Calculated properties

individual Mn atom on the (110) surface of Ta | transition-state theory on r²SCAN+rVV10 (remark: this method missed its lab check on barriers) | rate constant k_hop(25 °C) per path, easiest direction 3.2e+07 s⁻¹ | rate constant k_hop(100 °C) per path, easiest direction 3.1e+08 s⁻¹ | rate constant k_hop(250 °C) per path, easiest direction 4.1e+09 s⁻¹ | rate constant k_hop(400 °C) per path, easiest direction 1.7e+10 s⁻¹
a single Ir adatom on Ir(111) with Pt in a quarter of its top layer | transition-state theory on r²SCAN+rVV10 (remark: not checked against measurements; the added element's arrangement is assumed) | rate constant k_hop(25 °C) per path, easiest direction 0.0022 s⁻¹ | rate constant k_hop(100 °C) per path, easiest direction 2.3 s⁻¹ | rate constant k_hop(250 °C) per path, easiest direction 6700 s⁻¹ | rate constant k_hop(400 °C) per path, easiest direction 550000 s⁻¹
individual Pd atom on the (211) surface of W | transition-state theory on r²SCAN+rVV10 with PBEsol's prefactor (remark: this method missed its lab check on barriers; the program warned about an electronic state; the slab's magnetism may be an artefact) | rate constant k_hop(25 °C) per path, easiest direction 2.8e+06 s⁻¹ | rate constant k_hop(100 °C) per path, easiest direction 3.9e+07 s⁻¹ | rate constant k_hop(250 °C) per path, easiest direction 7.9e+08 s⁻¹ | rate constant k_hop(400 °C) per path, easiest direction 4.2e+09 s⁻¹
individual Si atom on the (0001) surface of Ru | transition-state theory on r²SCAN+rVV10 (remark: this method missed its lab check on barriers) | rate constant k_hop(25 °C) per path, easiest direction 2.5e+06 s⁻¹ | rate constant k_hop(100 °C) per path, easiest direction 4.7e+07 s⁻¹ | rate constant k_hop(250 °C) per path, easiest direction 1.3e+09 s⁻¹ | rate constant k_hop(400 °C) per path, easiest direction 8.6e+09 s⁻¹
single Ti atom adsorbed on the Cu(111) surface at a biaxial tensile strain of 1.5% | transition-state theory on PBEsol with r²SCAN+rVV10's prefactor (remark: not checked against measurements; only a scale, as the barrier is under 3 kT) | rate constant k_hop(25 °C) per path, easiest direction 8.1e+11 s⁻¹ | rate constant k_hop(100 °C) per path, easiest direction 9.6e+11 s⁻¹ | rate constant k_hop(250 °C) per path, easiest direction 1.2e+12 s⁻¹ | rate constant k_hop(400 °C) per path, easiest direction 1.3e+12 s⁻¹
single Ru adatom on one layer of pseudomorphic Ag on Mo(110) | transition-state theory on r²SCAN+rVV10 (remark: not checked against measurements; the clean slab's structure differs between functionals; the added element's arrangement is assumed) | rate constant k_hop(25 °C) per path, easiest direction 2.3e+07 s⁻¹ | rate constant k_hop(100 °C) per path, easiest direction 2.4e+08 s⁻¹ | rate constant k_hop(250 °C) per path, easiest direction 3.3e+09 s⁻¹ | rate constant k_hop(400 °C) per path, easiest direction 1.4e+10 s⁻¹
individual Pt atom on the (111) surface of Ni | transition-state theory on RPBE (remark: the same calculation in r2SCAN+rVV10 missed its lab check on barriers) | rate constant k_hop(25 °C) per path, easiest direction 5.8e+10 s⁻¹
single Mo adatom on one layer of pseudomorphic Ru on Rh(111) | transition-state theory on r²SCAN+rVV10 with PBEsol's prefactor (remark: not checked against measurements; the program warned about an electronic state; the slab's magnetism may be an artefact; the added element's arrangement is assumed) | rate constant k_hop(25 °C) per path, easiest direction 9500 s⁻¹ | rate constant k_hop(100 °C) per path, easiest direction 470000 s⁻¹ | rate constant k_hop(250 °C) per path, easiest direction 4.1e+07 s⁻¹ | rate constant k_hop(400 °C) per path, easiest direction 4.8e+08 s⁻¹